## centrosymmetric orthorhombic (Pbcn) Hf₀.₅Zr₀.₅O₂ with Ba dopants on 3.12% and W dopants on 3.12% of the metal sites, zero external stress, random alloy modelled by one Hf₁₅Zr₁₅BaWO₆₄ SQS
r2SCAN+rVV10 results
Ba effective coordination number: 7.1
average bond distance of Ba to its bonded neighbors: 2.555 Å
Hf effective coordination number: 5.8
average bond distance of Hf to its bonded neighbors: 2.082 Å
Zr effective coordination number: 5.8
average bond distance of Zr to its bonded neighbors: 2.103 Å

## polar o-ZrO₂ with 6.25% of the cations replaced by Ba and 3.12% of the O sites left vacant as compensation, epitaxially strained to the (111) plane of the polar phase at 0% biaxial strain, in its own lowest-energy orientation, single Zr₃₀Ba₂O₆₂ SQS
r2SCAN+rVV10 results
Ba effective coordination number: 6.8
average bond distance of Ba to its bonded neighbors: 2.611 Å
Zr effective coordination number: 6.5
average bond distance of Zr to its bonded neighbors: 2.139 Å
O effective coordination number: 3.2
average bond distance of O to its bonded neighbors: 2.140 Å